r²SCAN run on KAmO4 (C2/c, no. 15) finished: atomic volume = 15.5 A^3/atom
r²SCAN+rVV10 run on K2[B(OH)3](C2O4) (Pnma, no. 62) finished: elastic constant C11 = 79.4 GPa, elastic constant C12 = 16.5 GPa, elastic constant C13 = 44.2 GPa, elastic constant C22 = 29.2 GPa, elastic constant C23 = 19.3 GPa, elastic constant C33 = 92.0 GPa
r²SCAN run on KTlSb2O4 (C2, no. 5) finished: effective mass of holes at 14° to the c-axis = 1.1 m_0, effective hole mass parallel to b = 4.3 m_0, hole effective mass at 14° from the normal to the bc plane = 8.4 m_0
r²SCAN run on TaV2AuN (P4/mmm, no. 123) finished: tantalum 5d occupation number per atom = 3.9, centre of gravity of the occupied Ta 5d states with respect to the Fermi energy = -3.33 eV, vanadium 3d occupation number per atom = 3.8, centre of gravity of the occupied V 3d states with respect to the Fermi energy = -2.21 eV, gold 5d occupation number per atom = 9.5, centre of gravity of the occupied Au 5d states with respect to the Fermi energy = -5.65 eV
r²SCAN run on TaNbW2 (F-43m, no. 216) finished: real permittivity ε′ at 633 nm = -2.1, imaginary permittivity ε″ at 633 nm = 22
r²SCAN run on Ba3Ga2Al4 (C2/m, no. 12) finished: real permittivity ε′ at 633 nm = 5.2, imaginary permittivity ε″ at 633 nm = 16
r²SCAN+rVV10 run on BiSb3Te3S3 (Cm) finished: m*_DOS,h = 0.23 m_0, Nv at 300 K = 2.8e+18 cm^-3, ΔE(VB1–VB2) = 0.92 eV
r²SCAN run on CaCu5-type LaNi5 (P6/mmm, no. 191) finished: plasma energy = 3.95 eV, rms Fermi velocity ⟨v_F²⟩^(1/2) = 3.45 ×10⁵ m/s, figure of merit ρ0λ = 12.4 ×10⁻¹⁶ Ω m², ωp,min = 3.68 eV, max. plasma freq. = 4.43 eV, resistivity scaling figure of merit ρλ for the best axis = 9.68 ×10⁻¹⁶ Ω m²